Computed values

Task: estimate the WC result for AgGaTe2 [I-42d] (+1.2% shear strain between [100] and [001]).
Answer: computed smallest direct gap 0.227 eV
Experimentally, unstrained AgGaTe2 (chalcopyrite, I-42d) has a band gap of 1.32 eV (direct).

Q: What does SCAN0 give for Ga4AsSb3 [P-4m2] (on the lattice of Al4AsSb3)?
A: The computed smallest direct gap is 1.084 eV.
In experiments on unstrained GaAs0.25Sb0.75 (alloy, F-43m), the band gap is 0.68 eV (polycrystal, 300 K, optical).

Q: What does GW (G₀W₀@r2SCAN) give for ZnCd₄SSe₄ [Imm2, orthorhombic] (+4.5% shear strain between [100] and [010])?
A: The computed smallest direct gap is 1.586 eV.

Q: What does GW (G₀W₀@HSE06) give for ZrNiGe half-Heusler (+3% biaxial strain in the (001) plane, other dimensions held)?
A: The computed smallest direct gap is 1.879 eV.